We ran BLYP on γ-TiCu (remark: doubtful: it includes the strain energy of another functional's geometry) and found that its ΔE (vs. P-6m2 phase) is -228.2 meV atom⁻¹.

We ran SCAN on ordered Si1.5Ge0.5C in P3m1 and found that its cell volume per atom is 13 Å3/atom.

We ran PET-MAD-S 1.6+D3(BJ) (machine-learned potential) on GaAlAsSb in R3m (-2% biaxial strain in the (0001) plane) and found that its min. optical phonon freq. at Γ (imag. as negative) is 58.27 cm⁻¹.

We ran HSEsol on SiSSe in P3m1 and found that its calculated band gap is 1.3 eV.

We ran PBE+D3(BJ) on KLiH2S2 in P-4m2 (at 16 GPa) and found that its calculated band gap is 1.6 eV.

We ran PBE+D3(BJ) on TiSnS2Se2 in C2/m (+3% uniaxial strain along [010]) and found that its first-shell S bond distance (max.) is 2.618 Å and its mean lateral strain ε_lat is -1.037 %.

When HfZrNbN3 in P3m1 (+2.4% biaxial strain in the (0001) plane) is calculated with PET-OMat-S (machine-learned potential), the cell volume per atom is 12 Å3/atom.

When Cu3GeO4 in Cm is calculated with LDA+U, the density of states within about 0.2 eV of the Fermi energy is 0.453 states/eV per atom.

We ran LDA on InGa3As3Sb in Cm (+4.5% uniaxial strain along [001], other dimensions held) and found that its energy relative to the unstrained structure is 17.20 meV atom⁻¹ and its axial stress under uniaxial loading (tensile positive) is 4.630 GPa.

We ran rigid-ion Morse (force field) on Sr3ZrTi2O9 in P-3m1 (-1.5% uniaxial strain along [0001]) and found that its energy relative to the unstrained structure is 2.331 meV atom⁻¹ and its axial stress under uniaxial loading (tensile positive) is -3.893 GPa.

When ordered WS1.25Te0.75 in Cm (-1.2% biaxial strain in the (100) plane) is calculated with PBE+D3(BJ), the calculated band gap is 0.5 eV.

When La2HfN2S2 in P-6m2 is calculated with r2SCAN, the conduction-band effective mass is 0.30 m0.